Computed values

Q: What does r²SCAN+rVV10 give for one Ne atom in hydrogen-free a-SiOC containing 9 at.% carbon (Si42C10O64 cell) (transition-state structure in the ring of 7 Si and 7 O forming one cell's limiting constriction, whose centre lies 2.28 Å from the nearest atom of the undistorted network, shortest contact 2.43 Å from guest Ne to host O) (remark: the glass is a bond-switching model)?
A: The harmonic wavenumber of the guest with the glass held still (highest mode) is 240 cm-1 and the harmonic wavenumber of the guest with the glass held still (2nd highest mode) is 150 cm-1.

Task: estimate the r²SCAN+rVV10 result for one HCl molecule in Si30C10O55H30 model of organosilicate glass (SiCOH) with a methyl-to-silicon ratio of 1:3 (static, min.-energy site, 1 cell, d(center–nearest atom) = 2.58 Å in pristine glass, min. contact d(H···O) = 1.78 Å) (remark: the glass is a bond-switching model).
Answer: harmonic wavenumber of the guest with the glass held still (highest mode) 2580 cm-1, harmonic wavenumber of the guest with the glass held still (2nd highest mode) 540 cm-1, harmonic wavenumber of the guest with the glass held still (3rd highest mode) 430 cm-1, harmonic wavenumber of the guest with the glass held still (4th highest mode) 130 cm-1, harmonic wavenumber of the guest with the glass held still (5th highest mode) 80 cm-1 and harmonic wavenumber of the guest with the glass held still (6th highest mode) 30 cm-1

Q: What does r²SCAN+rVV10 give for one CH4 molecule in amorphous SiO2 network (static, min.-energy site, 1 cell, d(center–nearest atom) = 3.24 Å in pristine glass, min. contact d(H···O) = 2.65 Å) (remark: a learned potential made the glass)?
A: The harmonic wavenumber of the guest with the glass held still (13th highest mode) is 100 cm-1.

Q: What does r²SCAN+rVV10 give for one H2 molecule in amorphous Al2SiO5 (at one cell's bottleneck, in a ring of 4 Al, 4 Si and 8 O atoms, centred 1.62 Å from the nearest atom of the undisturbed glass, closest contact H to O 1.94 Å, at the transition state) (remark: a learned potential made the glass)?
A: The harmonic wavenumber of the guest with the glass held still (highest mode) is 4510 cm-1, the harmonic wavenumber of the guest with the glass held still (2nd highest mode) is 840 cm-1, the harmonic wavenumber of the guest with the glass held still (3rd highest mode) is 760 cm-1, the harmonic wavenumber of the guest with the glass held still (4th highest mode) is 460 cm-1 and the harmonic wavenumber of the guest with the glass held still (5th highest mode) is 390 cm-1.